| compound | space group | system | theory | remark | result |
|---|---|---|---|---|---|
| BiInPt<sub>5</sub> | P4/mmm, no. 123 | substitutional Sn impurity at the Bi site, 1 in 4 | AM05 | - | density of states within about 0.4 eV of the Fermi level 0.402 states/eV per atom |
| ZrWN2 | P-6m2 | Bi substituting for Zr, 1 in 8 | r2SCAN | - | lattice constant a 3.688 Å; lattice constant c 4.458 Å; mean distance from the doped site to its 5 nearest neighbours 2.255 Å; change in volume per atom 2.526 % |
| tetragonal lead titanate | - | substitutional Ga impurity at the Pb site, 25% Ga | HSE06 | doubtful | calculated widest gap near the Fermi level 1.347 eV |
| Ga<sub>5</sub>As<sub>3</sub>Sb<sub>2</sub> | Cm, no. 8 | neutral missing Ga atom (next to 4 As), 30-atom cell, from the pure elements | SevenNet-0 (machine-learned potential) | - | formation energy 2.1 eV |
| InCuSiSe<sub>4</sub> | I-4, no. 82 | neutral Cu-on-In antisite, 35-atom cell | MS1 | - | calculated widest gap near the Fermi level 1.354 eV; calculated gap between filled and empty levels 0.000 eV |
| Ge3Si | R3m | neutral Si-on-Ge antisite (site 3 of 6), 72-atom cell | PBEsol | doubtful: the cell isn't fully relaxed | calculated widest gap near the Fermi level 0.405 eV; calculated gap between filled and empty levels 0.405 eV |
| CoRh<sub>3</sub>Ru<sub>3</sub> | R3m, no. 160 | - | MACE-MPA-0 (machine-learned potential) | - | shear modulus (Hill average) 161.8 GPa; Young's modulus (Hill average) 407.5 GPa; elastic constant C11 542.9 GPa; elastic constant C12 182.0 GPa; elastic constant C13 141.6 GPa; elastic constant C33 526.6 GPa |
| AgNaCl<sub>6</sub> | P-1, no. 2 | substitutional S impurity at the Cl site (3-fold site), 1 in 24 | PET-OMat-S+D3(BJ) (machine-learned potential) | - | substitution energy 2.4 eV |
| Bi<sub>2</sub>AgPtO<sub>6</sub> | R3, no. 146 | neutral interstitial H atom, 30-atom cell, from the pure elements | SevenNet-l3i5 (machine-learned potential) | - | formation energy -1.1 eV |
| (1 0 0) vanadium sesquioxide surface | C2/m, no. 12 | 9.9 Å film | HSE06 | - | density of states within about 0.2 eV of the Fermi level 0.183 states/eV per atom |
| (010)-oriented Au2BaGeTe4 surface | #23 | 15.9 Å thick | r2SCAN+SOC | doubtful: it includes the strain energy of another functional's geometry | surface energy 0.2 J/m2 |
| ZnSr<sub>2</sub>BaF<sub>8</sub> | P2/m, no. 10 | neutral missing F atom (4-fold site), 36-atom cell, from the pure elements | HSE06 | doubtful: it includes the strain energy of another functional's geometry | formation energy 5.5 eV |
| BaSrSn2Se4 | P2/m | Ag substituting for Sn (site 1 of 2), 1 in 8 | HSE06 | - | calculated widest gap near the Fermi level 1.611 eV; calculated gap between filled and empty levels 0.000 eV |
| Ag<sub>3</sub>CuBa<sub>2</sub>O<sub>4</sub> | C2/m, no. 12 | - | HSE06 | doubtful: it includes the strain energy of another functional's geometry | energy of mixing from BaCu2O2 and BaAg2O2 in the I41/amd structure -2.506 meV/atom |
| CaPdO3 | P6322 | neutral Pd vacancy, 30-atom cell | HSE06 | - | calculated widest gap near the Fermi level 1.156 eV; calculated gap between filled and empty levels 0.000 eV; net spin moment of the cell 4 μB; largest spin moment on one atom 0.521 μB |
| Ti<sub>3</sub>Hf<sub>2</sub>Si<sub>4</sub> | P2<sub>1</sub>/c, no. 14 | substitutional Sc impurity at the Hf site, 1 in 8 | r2SCAN | - | density of states within about 0.4 eV of the Fermi level 0.585 states/eV per atom |
| Ru<sub>3</sub>ZrHf<sub>2</sub>Ge<sub>2</sub>Si | Amm2, no. 38 | - | PBEsol | - | density of states within about 0.4 eV of the Fermi level 0.458 states/eV per atom |
| ZnRh<sub>3</sub>La<sub>2</sub>Ge<sub>4</sub> | P-4m2, no. 115 | neutral Zn-on-Rh antisite (4-fold site), 30-atom cell | optB88-vdW | - | density of states within about 0.4 eV of the Fermi level 0.532 states/eV per atom |
| (1 0 0) TlLi<sub>2</sub>AsS<sub>4</sub> surface | I-42m, no. 121 | 16.5 Å film | HSE12+SOC | - | calculated band gap 2.8 eV |
| RbIrPoO6 | P312 | neutral Po interstitial, 27-atom cell | PBEsol | - | calculated gap between filled and empty levels 0.119 eV |
| (1 0 1) In<sub>4</sub>AuPd surface | P4/mmm, no. 123 | 3.7 Å film | PBEsol | - | work function 4.0 eV |
| PdIn2 | I4/mcm | - | PBEsol | - | density of states within about 0.4 eV of the Fermi level 0.418 states/eV per atom |
| (1 1 0) RuMo<sub>8</sub> surface | I4/mmm, no. 139 | 19.8 Å film | r2SCAN+SOC | - | calculated band gap 0.0 eV |
| germanium diselenide | Fdd2, no. 43 | - | r2SCAN | - | bulk modulus 20 GPa |
| CrMoWC<sub>3</sub> | P3m1, no. 156 | - | MACE-MPA-0 (machine-learned potential) | - | shear modulus (Hill average) 155.6 GPa; Young's modulus (Hill average) 405.8 GPa; elastic constant C11 584.0 GPa; elastic constant C12 231.6 GPa; elastic constant C13 205.7 GPa; elastic constant C33 654.3 GPa |
| MoCu<sub>2</sub>Br<sub>6</sub> | - | substitutional Cl impurity at the Br site in a sheet, 1 in 24 | HSE06 | - | calculated widest gap near the Fermi level 0.701 eV; calculated gap between filled and empty levels 0.618 eV; net spin moment of the cell 8 μB; largest spin moment on one atom 1.689 μB |
| LaTi7Ni4 | Imm2 | far pair | HISS | doubtful: it includes the strain energy of another functional's geometry | interaction energy of the pair (negative for attraction) -1.359 eV |
| HfScN<sub>2</sub> | P4/mmm, no. 123 | substitutional Sn impurity at the Hf site, 1 in 8 | MACE-MPA-0 (machine-learned potential) | - | substitution energy 6.1 eV |
| NiPt<sub>2</sub>Cr | P4/mmm, no. 123 | - | HSE06 | - | bulk modulus 194 GPa |
| PbSn<sub>2</sub>Nb<sub>2</sub>TiZr<sub>3</sub> | Amm2, no. 38 | - | r2SCAN | - | density 8.203 g/cm³; mean distance to the nearest neighbour 2.848 Å; lattice constant a 3.897 Å; lattice constant b 13.14 Å; lattice constant c 7.526 Å; mean distance from Ti to its 4 nearest neighbours 2.754 Å |
| Sn<sub>2</sub>GaNiAg<sub>2</sub>La<sub>3</sub> | Amm2, no. 38 | - | r2SCAN | - | density of states within about 0.4 eV of the Fermi level 0.584 states/eV per atom; energy of mixing from La3Ag2NiSn3 and La3Ag2NiGa3 in the P-62m structure -3.372 meV/atom |
| (11-20) Rh<sub>4</sub>TiMg<sub>3</sub> surface | R-3m, no. 166 | 8.7 Å film | r2SCAN+D3(BJ) | - | density of states within about 0.2 eV of the Fermi level 0.496 states/eV per atom |